harmonic transition-state theory on r²SCAN+rVV10//rev-vdW-DF2 gives the bond-breaking step Si2H6* → SiH3SiH2* + H* on fluorine-precovered ruthenium (0001), 11.8 F nm⁻² (simulation cell of 1.02 nm² in the surface plane) (remark: the same calculation in rev-vdW-DF2 missed its lab check on clean surfaces' barriers; the barrier may be too high, as the path starts above the reactants' lowest state; any barrier to entering the layer is left out; an earlier saddle may be higher) a log10 of the reactive sticking coefficient at 300 °C, neglecting site blocking by the layer of 0.0.

harmonic transition-state theory on RPBE//rev-vdW-DF2 gives the bond-breaking step MoO2Br2* → MoOBr2* + O* on hydrogen-precovered molybdenum (321), 10.8 H nm⁻² (simulation cell of 1.11 nm² in the surface plane) (remark: may be too fast, as any rise to the separated fragments isn't counted; further bonds break past the saddle) a log10 of the reactive sticking coefficient at 300 °C, neglecting site blocking by the layer of 0.0.